Simulation summary

We ran PBEsol on HSE06 geometries on Cl on O's site next to Nb on Zr's site in monoclinic ZrO2 (P21/c) (charge 0, spin 1, on the O site with 3 Zr at a mean 2.09 Å, about C1 symmetry, nucleus: Zr with 6 O at 2.04 to 2.26 Å and 1 Cl at 2.62 Å, 3.6 Å from the atom with the most spin) and found that its N↑ − N↓ in the atom's Voronoi cell is 0.010 electrons.
When a Ni atom occupying a Si lattice site in zinc-blende SiGe (F-43m, No. 216) (an ordered alloy, charge -2, spin 1, about C3v symmetry, nucleus: Ge with 1 Ni at 2.33 Å and 3 Si at 2.37 Å, 2.33 Å from the atom with the most spin) is calculated with DD-PBE0 on HSE06 geometries, the N↑ − N↓ in the atom's Voronoi cell is 0.009 electrons.
We ran DD-PBE0 on HSE06 geometries on Au on Si's site next to Se on Si's site in diamond cubic Si (Fd-3m) (charge +2, spin 1/2, about Cs symmetry, nucleus: Si with 3 Si at 2.32 to 2.35 Å and 1 Au at 2.41 Å, with the most spin) and found that its N↑ − N↓ in the atom's Voronoi cell is 0.207 electrons.
We ran HSE06 hybrid DFT on La on Hf's site next to Nb on Hf's site in monoclinic HfO2 (P21/c) (charge -1, spin 1/2, about C1 symmetry, nucleus: Hf with 7 O at 2.06 to 2.26 Å, 3.42 Å from the atom with the most spin) and found that its N↑ − N↓ in the atom's Voronoi cell is 0.004 electrons and its Nd↑ − Nd↓ in the atom's PAW sphere is 0.004 electrons.
We ran r²SCAN on HSE06 geometries on the complex formed by a vanadium atom occupying a Si lattice site and a Sc atom occupying a Si lattice site in 4H-SiC (4H polytype, charge +1, spin 1/2, on the quasi-cubic site of Si and the quasi-cubic site of Si, about C1 symmetry, nucleus: Si with 4 C at 1.86 to 1.88 Å, 1.86 Å from the atom with the most spin, mean of 2 alike) and found that its N↑ − N↓ in the atom's Voronoi cell is 0.001 electrons.
We ran r²SCAN on HSE06 geometries on the complex formed by an O vacancy and a Si atom occupying a Hf lattice site in HfZrO4 (Pc, No. 7) (polar orthorhombic phase, Hf and Zr in alternate (001) planes, charge -1, spin 1/2, on the O site with 2 Hf and 1 Zr at a mean 2.11 Å, about C1 symmetry, nucleus: O with 2 Zr at 2.07 to 2.12 Å and 1 Hf at 2.13 Å, 2.77 Å from the atom with the most spin) and found that its N↑ − N↓ in the atom's Voronoi cell is 0.031 electrons.
When the complex formed by the H interstitial and a P vacancy in cubic GaP (charge -1, spin 1/2, about Cs symmetry, nucleus: Ga with 1 H at 2.29 Å and 3 P at 2.39 to 2.40 Å, with the most spin) is calculated with HSE06 hybrid DFT, the N↑ − N↓ in the atom's Voronoi cell is 0.352 electrons, the Ns↑ − Ns↓ in the atom's PAW sphere is 0.152 electrons, the PAW-sphere p spin population of the atom is 0.182 electrons and the Nd↑ − Nd↓ in the atom's PAW sphere is -0.001 electrons.
We ran PBEsol on HSE06 geometries on the complex formed by a La atom occupying an Al lattice site and a Hf atom occupying an Al lattice site in sapphire (Al2O3) (charge 0, spin 1/2, about C3 symmetry, nucleus: Hf with 6 O at 2.06 to 2.11 Å, part of the defect and with the most spin) and found that its N↑ − N↓ in the atom's Voronoi cell is 0.474 electrons.
When the complex formed by a substitutional Mg atom and a substitutional Be atom in C (Fd-3m, No. 227) (charge +1, spin 1/2, about Cs symmetry, nucleus: C with 4 C at 1.54 to 1.55 Å, 2.39 Å from the atom with the most spin, mean of 2 alike) is calculated with r²SCAN on HSE06 geometries, the N↑ − N↓ in the atom's Voronoi cell is 0.031 electrons.
We ran DD-PBE0 on HSE06 geometries on Sb on Ge's site next to a vacancy of Ge in diamond-cubic Ge (Fd-3m) (at the measured lattice, charge -1, spin 1, about C3v symmetry, nucleus: Ge with 3 Ge at 2.48 to 2.50 Å, with the most spin, mean of 3 alike) (remark: the ground state is unsure; probably depends on the cell's size) and found that its N↑ − N↓ in the atom's Voronoi cell is 0.181 electrons.
We ran PBEsol on HSE06 geometries on the complex formed by a F atom occupying an O lattice site and a B atom occupying a Si lattice site in zircon-type HfSiO4 (charge +1, spin 1/2, about Cs symmetry, nucleus: Hf with 8 O at 2.04 to 2.38 Å, 2.38 Å from the atom with the most spin) and found that its N↑ − N↓ in the atom's Voronoi cell is -0.005 electrons.
We ran PBEsol on HSE06 geometries on the complex formed by a Zr atom occupying a Si lattice site and a Hf atom occupying a Si lattice site in quartz (SiO2) (P3221, No. 154) (charge +1, spin 1/2, about C1 symmetry, nucleus: Si with 4 O at 1.61 Å, 4.21 Å from the atom with the most spin) and found that its N↑ − N↓ in the atom's Voronoi cell is 0.000 electrons.
We ran PBEsol on HSE06 geometries on interstitial W in wurtzite GaN (P63mc) (charge +1, spin 1/2, about Cs symmetry, nucleus: Ga with 4 N at 1.89 to 1.98 Å and 1 W at 2.71 Å, 2.71 Å from the atom with the most spin) and found that its N↑ − N↓ in the atom's Voronoi cell is 0.022 electrons.
We ran DD-PBE0 on HSE06 geometries on the complex formed by a N-on-O antisite and a C atom occupying a N lattice site in sinoite (Si2N2O) (charge +1, spin 1/2, about C1 symmetry, nucleus: Si with 4 N at 1.69 to 1.87 Å, 1.87 Å from the atom with the most spin) and found that its N↑ − N↓ in the atom's Voronoi cell is 0.004 electrons.
When a Rh atom occupying a Sn lattice site in rutile SnO2 (P42/mnm, No. 136) (charge 0, spin 1/2, about D2h symmetry, nucleus: Sn with 6 O at 2.06 to 2.07 Å, 5.87 Å from the atom with the most spin, mean of 4 alike) is calculated with HSE06 hybrid DFT, the N↑ − N↓ in the atom's Voronoi cell is 0.000 electrons.
When a Pt atom occupying a Ga lattice site in ZB GaAs (charge 0, spin 3/2, about Td symmetry, nucleus: Ga with 4 As at 2.45 to 2.46 Å, 6.92 Å from the atom with the most spin, mean of 12 alike) is calculated with DD-PBE0 on HSE06 geometries (remark: the ground state is unsure), the N↑ − N↓ in the atom's Voronoi cell is 0.002 electrons.
We ran r²SCAN on HSE06 geometries on an Ag atom occupying an Al lattice site in wurtzite AlN (P63mc, No. 186) (charge 0, spin 1, about C1 symmetry, nucleus: Ag with 4 N at 2.12 to 2.17 Å, part of the defect, 2.17 Å from the atom with the most spin) and found that its N↑ − N↓ in the atom's Voronoi cell is 0.467 electrons.
We ran HSE06 hybrid DFT on a Ru atom occupying a Ti lattice site in rutile (TiO2) (charge 0, spin 1, about D2h symmetry, nucleus: Ti with 6 O at 1.91 to 1.99 Å, 2.93 Å from the atom with the most spin, mean of 2 alike) and found that its N↑ − N↓ in the atom's Voronoi cell is -0.003 electrons and its Nd↑ − Nd↓ in the atom's PAW sphere is -0.002 electrons.
We ran HSE06 hybrid DFT on the complex formed by a B vacancy and a Si atom occupying a B lattice site in cubic BN (charge +1, spin 3/2, about Cs symmetry, nucleus: Si with 4 N at 1.65 to 1.71 Å, part of the defect, 4.03 Å from the atom with the most spin) and found that its N↑ − N↓ in the atom's Voronoi cell is 0.002 electrons, its Ns↑ − Ns↓ in the atom's PAW sphere is -0.001 electrons, its PAW-sphere p spin population of the atom is -0.002 electrons and its Nd↑ − Nd↓ in the atom's PAW sphere is 0.005 electrons.
We ran r²SCAN on HSE06 geometries on a Ni atom occupying a La lattice site in hexagonal La2O3 (P-3m1, No. 164) (charge 0, spin 3/2, about C3v symmetry, nucleus: La with 7 O at 2.36 to 2.77 Å, 3.93 Å from the atom with the most spin, mean of 6 alike) and found that its N↑ − N↓ in the atom's Voronoi cell is 0.006 electrons.